Computed values

- Ni$_2$SiO$_4$ (#227), nickel-site rhodium (Rh$_{Ni}$), 1 in 16: vdW-DF-C09 computed largest eigenvalue gap in the neighborhood of the Fermi level 0.459 eV, computed energy of the lowest unoccupied state relative to the highest occupied state 0.000 eV